[DFT-HSE06] rhombohedral ordered In0.25Al0.75As0.75Sb0.25 [R3m, no. 160]: enthalpy of formation = -0.45 eV atom⁻¹
[DFT-r2SCAN] Ca2CuF8 [C2/m]: enthalpy of formation = -2.88 eV atom⁻¹
[DFT-r2SCAN] Zn2Cu3NiSe8 [Imm2]: enthalpy of formation = -0.19 eV atom⁻¹
[PBEsol+D3] monoclinic Au3AgCa2Ge2S4Se4 [P2, no. 3] (remark: doubtful: it includes the strain energy of another functional's geometry): enthalpy of formation = -0.60 eV atom⁻¹
[DFT-r2SCAN] monoclinic InAgSTe [Cc, no. 9]: enthalpy of formation = -0.46 eV atom⁻¹
[DFT (LDA)] orthorhombic AlLiK2P2 [Ibam, no. 72]: enthalpy of formation = -0.71 eV atom⁻¹
[DFT-PBEsol] tetragonal Bi2Sr5O2 [P4/mmm, no. 123]: enthalpy of formation = -1.77 eV atom⁻¹
[MACE-MPA-0 (machine-learned potential)] tetragonal Au4Mg5Ge [P4/mmm, no. 123]: enthalpy of formation = -0.50 eV atom⁻¹
[DFT-r2SCAN] hexagonal BiGaBa6Sb [P-6, no. 174]: enthalpy of formation = -0.79 eV atom⁻¹
[MS1] TiMoSe4 [C2/m] (remark: doubtful: it includes the strain energy of another functional's geometry): enthalpy of formation = -0.75 eV atom⁻¹
[MACE-MPA-0 (machine-learned potential)] BaPdSb2 [Cmcm]: enthalpy of formation = -0.80 eV atom⁻¹
[MACE-MPA-0 (machine-learned potential)] monoclinic Bi3In3Te5Se [Cm, no. 8]: enthalpy of formation = -0.27 eV atom⁻¹